Calculations on Cl2 F2 La2 Se1 (space group R-3m) (under uniaxial strain of +2.4% in the [1-100] direction, other dimensions fixed) with rVV10 (remark: without LO-TO splitting) yield a highest zone-center phonon of 298 cm⁻¹.

Calculations on S3 Se1 Te3 Zn7 (space group R3m) with r2SCAN meta-GGA (remark: without LO-TO splitting) yield a highest zone-center phonon of 328 cm⁻¹.

With HSE06 hybrid DFT, we obtain for Ta2ZnAl (space group Amm2) (remark: without LO-TO splitting) a highest zone-center phonon of 376 cm⁻¹.

Calculations on Ba2 O6 Y1 Zr1 (space group C2/m) (-1.2% biaxial strain parallel to (001)) with r2SCAN meta-GGA (remark: without LO-TO splitting) yield a highest zone-center phonon of 731 cm⁻¹.

With DFT (PBEsol), we obtain for Cd2 Hg2 Mg1 Se5 (space group I-4m2) (under uniaxial strain of -3.6% in the [110] direction, other dimensions fixed) (remark: without LO-TO splitting) a highest zone-center phonon of 305 cm⁻¹.

With r2SCAN meta-GGA, we obtain for Al1 O8 Sc1 Ta2 (space group P2/m) (remark: without LO-TO splitting) a highest zone-center phonon of 844 cm⁻¹.

Calculations on InTe-II (+1.2% biaxial strain parallel to (111)) with r2SCAN meta-GGA (remark: without LO-TO splitting) yield a highest zone-center phonon of 80 cm⁻¹.

With HSE12, we obtain for Cu1 In1 Zr6 (space group Pm-3) (remark: without LO-TO splitting) a highest zone-center phonon of 258 cm⁻¹.